{"compound": "a-Ga-Zn-O (cation ratio Ga:Zn = 1:2)", "system": "O atom (bonded to 2 Ga and 1 Zn; 2.80 Å from the defect) at interstitial H (charge -1; as H on metal; nearest metals Zn at 1.7 Å, Zn at 1.8 Å, Zn at 1.9 Å, Zn at 2.6 Å and Zn at 3.3 Å)", "method": "r2SCAN meta-GGA", "remark": "not checked against measurements; a learned potential made the glass; usually not the lowest form at this charge; without the cell's charged background, about 0.2 eV higher per unit of positive charge; with the core hole its sign may differ", "initial-state O 1s binding-energy shift (relative to its element's mean in the defect-free film) [eV]": 0.14, "initial-state O 1s binding-energy shift (relative to the same atom without the defect) [eV]": 0.15}
{"compound": "siloxane-reconstructed bare α-quartz SiO₂(0001) after addition of HCl at 7.0 nm⁻²", "system": "recoil ejection of HCl from the surface, kick along the outward normal to the group HCl as a whole, which has no covalent bonds to the surface and whose Cl is outermost, 1.44 nm² cell at 0 K", "method": "HSE06 on r²SCAN geometries", "remark": "not checked against measurements", "frozen-atom removal energy (to take neutral HCl far away with every atom frozen) [eV]": 0.20}
{"compound": "a-In-Ga-O (cation ratio In:Ga = 1:2)", "system": "O atom (bonded to 2 In and 1 Ga; 3.84 Å from the defect) at interstitial H (charge -1; as a hydroxyl; nearest metals Ga at 2.5 Å, In at 2.7 Å, Ga at 3.1 Å, In at 3.2 Å and Ga at 3.2 Å)", "method": "r2SCAN meta-GGA", "remark": "not checked against measurements; a learned potential made the glass; the structure isn't a minimum in HSE06; metals trap two of the electrons, and in HSE06 such forms are almost never as stable as charge +1; includes a lasting rearrangement of the glass; without the cell's charged background, about 0.2 eV higher per unit of positive charge; with the core hole its sign may differ", "initial-state O 1s binding-energy shift (relative to its element's mean in the defect-free film) [eV]": -0.20, "initial-state O 1s binding-energy shift (relative to the same atom without the defect) [eV]": -0.01}
{"compound": "hydroxylated monoclinic HfO2(-111), with 2.3 terminal OH and 2.3 bridging OH per nm²", "system": "band of the O-H stretch of hydrogen-bonded OH bonded to two Hf (the higher in wavenumber of 2 such; one mode per cell) at the reacting site after the step O-H* + Si(nPr)Cl3 → O-Si(nPr)Cl2* + HCl, 1.3 nm² cell", "method": "DFT (PBEsol)", "remark": "not checked against measurements; the product may have lower forms", "infrared intensity (per cell, field normal to the surface) [km/mol]": 52}
{"compound": "AlN", "system": "Pt at the Al position, net spin 1 μB at charge +2 and 2 μB at charge +1", "method": "r2SCAN meta-GGA", "remark": "such barriers missed their lab check, and real ones can be far lower", "classical capture barrier from the configuration-coordinate curves (hole capture at charge +1) [eV]": 0.04, "Marcus capture barrier (hole capture at charge +1) [eV]": 0.04}
{"compound": "MeOH adsorbed on Ge(110), with one H on each top Ge atom", "system": "coverage 0.74 per nm², intact", "method": "r²SCAN+rVV10", "shortest nonbonded distance from adsorbate O to surface Ge [Å]": 3.29, "largest change in C-H bond length on adsorption [Å]": 0.002, "largest change in O-H bond length on adsorption [Å]": 0.002, "largest change in C-O bond length on adsorption [Å]": 0.001}
{"compound": "CaMgSi₂O₆ with an amorphous structure", "system": "one N2 molecule, at one cell's lowest site, centred 2.26 Å from the nearest atom of the undisturbed glass, closest contact N to O 2.43 Å", "method": "rev-vdW-DF2 on r²SCAN+rVV10 geometries", "remark": "not checked against measurements; a learned potential made the glass", "solution energy (from the free gas, negative if bound) [eV]": 0.68}
{"compound": "a-In-Zn-O (cation ratio In:Zn = 5:1)", "system": "In atom (with a share of the trapped electrons; neighbours O at 2.13, 2.13, 2.23 and 2.33 Å; nearest metal In at 2.85 Å; 3.5 Å from the defect) at interstitial H (charge -1; as a hydroxyl; nearest metals Zn at 2.5 Å, In at 2.6 Å, In at 2.9 Å, In at 2.9 Å and In at 3.0 Å)", "method": "LAK ΔSCF on r²SCAN geometries", "remark": "not checked against measurements; a learned potential made the glass; it may ionize in a larger cell; metals trap two of the electrons, and in HSE06 such forms are almost never as stable as charge +1; without the cell's charged background, about 0.2 eV higher per unit of positive charge", "core-level In 3d binding-energy shift (relative to its element's mean in the defect-free film) [eV]": -0.34}
{"compound": "F⁻-induced scission of the Ti–O bond of TiF₃-OSi(OH)₃ (a model cluster for Ti silicate) in water", "system": "3 further explicit waters, etchant at 1 mol/L, a path on which the metal first binds the new group", "method": "LC-ωPBE-D3(BJ)/SMD//B3LYP-D4", "remark": "this method missed its lab check; the change with temperature is unreliable; the metal has fewer neighbors than in many solids, so may react far more easily than its film; the metal may hold too few waters; ωB97M-V's barriers on metals are below measured ones; forms with a further bridge, which can be much lower, were left out", "log10 of the Eyring rate per bond in s⁻¹ (80 °C, 1 mol/L of etchant)": 7.0}
{"compound": "Σ13 (431)[-111] symmetric tilt grain boundary in bcc Mo", "system": "pulled along its normal at 0 K with the lateral lattice held, 40-site bicrystal 2.7 Å across at its narrowest with boundaries 13 Å apart, 450 eV cutoff", "method": "r2SCAN meta-GGA", "remark": "not checked against measurements; usually a few % past an instability", "ideal tensile strength (the highest normal stress) [GPa]": 29.6}
{"compound": "rutile TiO₂", "space_group": "No. 136", "system": "Ag at the Ti position, charge -2, spin 1/2, about C2h symmetry, nucleus: Ti with 6 O at 1.81 to 2.03 Å, 2.95 Å from the atom with the most spin, mean of 2 alike", "method": "r²SCAN on HSE06 geometries", "remark": "hardly checked against measurements for such a metal; in a test radical the isotropic part was over 25% off the all-electron value", "isotropic ⁴⁷Ti hyperfine coupling a [MHz]": 1.33, "axial ⁴⁷Ti hyperfine coupling b (A∥ = a + 2b) [MHz]": 0.08}
{"compound": "triclinic ordered GeSe₀.₇₅S₀.₂₅", "space_group": "No. 2", "system": "interstitial Ru, an ordered alloy", "method": "r²SCAN+rVV10 with HSE06 band edges", "remark": "a lower state may be missing; less sure for a partly filled d or f shell; a charge may not be stable", "transition level above valence band (-1/-2) [eV]": 0.83, "transition level below conduction band (-1/-2) [eV]": 0.63}
{"compound": "Ge–Ge bond scission in the Ge model cluster Ge(GeH₃)(OH)₂–GeH₃ by F⁻(aq)", "system": "1 further explicit water, etchant at 1 mol/L, associative path", "method": "PBE0-D3(BJ)/SMD//B3LYP-D4", "remark": "this method missed its lab check; with so few waters the separated reactants lie too high, so the etchant seems too reactive", "Gibbs energy of the reactant complex relative to the separated reactants (25 °C) [kJ/mol]": -4.5, "Gibbs energy of the first transition state relative to the separated reactants (Ge-F forms, 25 °C) [kJ/mol]": 26.3, "Gibbs energy of the first intermediate relative to the separated reactants (adduct, 25 °C) [kJ/mol]": 15.0, "Gibbs energy of the second transition state relative to the separated reactants (Ge-Ge breaks, 25 °C) [kJ/mol]": 66.8, "Gibbs energy of the second intermediate relative to the separated reactants (with the bond broken and a new group on the center, 25 °C) [kJ/mol]": 60.1, "Gibbs energy of the third transition state relative to the separated reactants (H transfer, 25 °C) [kJ/mol]": 77.9}
{"compound": "cubic C", "space_group": "No. 227", "system": "Mg-vacancy pair (Mg_C–V_C), charge -3, spin 1/2, about Ci symmetry, nucleus: C with 3 C at 1.49 to 1.51 Å and 1 Mg at 2.06 Å, 2.75 Å from the atom with the most spin, mean of 2 alike", "method": "HSE06 hybrid DFT", "principal ¹³C hyperfine value (smallest in size) [MHz]": 50.8, "principal ¹³C hyperfine value (middle in size) [MHz]": 51.2, "principal ¹³C hyperfine value (largest in size) [MHz]": 111, "core-polarization part of the isotropic ¹³C hyperfine coupling [MHz]": -22.3}
{"compound": "bare amorphous InGaZnO4", "system": "etch step *In + *OH + HF(g) → *In-F + H2O(g) (HF turning OH into H2O, with its F going to In; once the site has reacted with 1 HF), 1.16 nm² cell", "method": "HSE06-D3(BJ)//r²SCAN+rVV10", "remark": "not checked against measurements; a higher saddle may lie on the way; one patch of a glass that a learned potential made", "overall barrier (largest rise from any state to a later one, desorption included) [eV]": 0.40}
{"compound": "TiSi2", "space_group": "Fddd", "system": "randomly placed In atoms on Si sites, 2.9 per 100 lattice sites, or 4% of the Si sites, atoms at rest, averaged over directions", "method": "LDA + Kubo-Greenwood on PBEsol geometries", "residual resistivity [μΩ cm]": 18.0, "residual resistivity per defect concentration [μΩ cm per % of sites]": 6.3}
{"compound": "a single Co adatom on Cu(100) with Cr in a quarter of its top layer", "method": "r²SCAN+rVV10", "remark": "not checked against measurements; the added element's arrangement is assumed", "hopping diffusion barrier in the easiest direction [eV]": 0.686, "barrier for exchange with a surface atom [eV]": 0.902}
{"compound": "interstitial oxygen in amorphous indium gallium zinc oxide (In:Ga:Zn = 3:2:1)", "system": "at a site where it rests at charge 0 as a peroxide ion, with O bonded to In at 2.11 Å, In at 2.34 Å, In at 2.56 Å, and O bonded to In at 2.17 Å, In at 2.26 Å, In at 2.31 Å", "method": "HISS", "remark": "a learned potential made the glass; not checked against measurements, and a related check on crystals missed; a single hole may be bound too weakly; one site in one model; a lower form exists; includes a lasting rearrangement of the glass", "effective correlation energy U [eV]": -0.75}
{"compound": "single Zn_Ru defect in the first atomic layer of Al/Ru-terminated RuAl(110)", "method": "RPBE on rescaled rev-vdW-DF2 geometries", "remark": "the same calculation in rev-vdW-DF2 missed its lab check on pure metals", "substitution energy (Zn taken from solid Zn, Ru returned to solid Ru) [eV]": -0.53, "segregation energy (from the like site 4.2 Å deep, negative if this site is favored) [eV]": -1.10}
{"compound": "pristine Ru(0001) slab", "system": "band of the C-H stretch of CH3 bonded to N (the 4th highest in wavenumber of 5 such; 2 modes per cell) at the reacting site after the step Hf(NMe2)4 → Hf(NMe2)3* + NMe2*, 1.0 nm² cell", "method": "rev-vdW-DF2", "remark": "not checked against measurements; the product may have lower forms", "infrared intensity (per cell, field normal to the surface) [km/mol]": 0.1}
{"compound": "a free-standing (001) film of 6 cation layers cut from monoclinic (P21/c) Hf0.5Zr0.5O2", "system": "Hf and Zr in alternate planes, with 3 H2O taken up on each face per 27 Å² cell", "method": "one-shot HSE06 on r²SCAN+rVV10 orbitals and geometries", "remark": "not checked against measurements; some molecules are loosely bound and turn easily; sensitive to the arrangement of H", "change in ionisation energy from the bare film (from the bulk band edge, mean of both faces) [eV]": -1.13}
{"compound": "bilayer of MoSiGeN4 (N-Ge-N-Mo-N-Si-N from the bottom) on MoSi2N4 midway between AbBcBbA BcCaCcB and AbBcBbA CaAbAaC stacking", "system": "sites lettered from the bottom, anions in capitals, strained to a common lattice", "method": "optB86b-vdW", "remark": "not checked against measurements", "energy relative to AbBcBbA BcCaCcB stacking [meV per unit cell]": 14.50, "interlayer spacing between the facing atomic planes [Å]": 3.018, "electrostatic potential step (vacuum above minus below) [mV]": 573.1}
{"compound": "Ir_i in amorphous Ga₂O₃", "system": "charge +2, Fermi level at mid-gap, mean over cells' lowest sites", "method": "r2SCAN meta-GGA", "remark": "not checked against measurements; a learned potential made the glass; charge or spin leaves the guest in some cells; the glass settled further in some cells", "solution energy (against bulk Ir) [eV]": 1.49, "solution energy (against a free Ir atom) [eV]": -5.62}
{"compound": "a-In-Ga-O (cation ratio In:Ga = 1:1)", "system": "O atom (bonded to 2 In and 2 Ga; 3.80 Å from the defect) at interstitial H (charge +1; as a hydroxyl; nearest metals Ga at 2.5 Å, In at 2.7 Å, In at 2.7 Å, Ga at 2.8 Å and In at 3.1 Å)", "method": "r2SCAN meta-GGA", "remark": "such values missed their lab check; a learned potential made the glass", "quadrupole coupling C_Q of ¹⁷O [MHz]": -2.84, "field-gradient asymmetry η": 0.49}